When monoclinic C6H4Cl3NO2S (P21/c) is calculated with r²SCAN+rVV10, the mean Bader charge (C) is -0.01 e, the mean Bader charge (H) is 0.11 e, the mean Bader charge (O) is -1.35 e, the mean Bader charge (N) is -0.53 e, the mean Bader charge (S) is 2.89 e and the mean Bader charge (Cl) is -0.02 e.

When orthorhombic CoCuPt2 (Pmmm) is calculated with r²SCAN, the site moments (Co) is 2.25 μB, the site moments (Pt) is 0.26 μB and the site moments (Cu) is 0.05 μB.

When CaIrAl6 (P4/mmm) is calculated with r²SCAN, the wavelength (dip in reflectance) is 620 nm and the reflectance (dip in reflectance) is 44 %.

When tetragonal LaNiP2Pd (P4/nmm) is calculated with r²SCAN, the volume is 16.6 Å³/atom.

When SrCaB5O9Cl·H2O (P1) is calculated with r²SCAN, the formation energy is -2.59 eV/atom.

We ran r²SCAN on rhombohedral BiLaO6Ra2 (R-3) and found that its field gradient Vzz (Bi) is 0.43 ×10²¹ V/m², its field gradient's asymmetry (Bi) is 0.00, its quadrupole coupling size (Bi) is 4.36 MHz, its highest NQR line (Bi) is 0.727 MHz, its field gradient Vzz (O) is 7.64 ×10²¹ V/m² and its field gradient's asymmetry (O) is 0.09.

We ran r²SCAN on trigonal Al6Cu3Ni (P3m1) and found that its electrons per atom (filled shells, Ni 3d) is 8.9, its band centre from the Fermi level (filled shells, Ni 3d) is -2.93 eV, its electrons per atom (filled shells, Cu 3d) is 9.7, its band centre from the Fermi level (filled shells, Cu 3d) is -4.75 eV, its electrons per atom (filled shells, Al 3p) is 2.4 and its band centre from the Fermi level (filled shells, Al 3p) is -4.38 eV.

When monoclinic Br5ClCs6 (C2/m) is calculated with HSE06, the calculated band gap is 5.61 eV.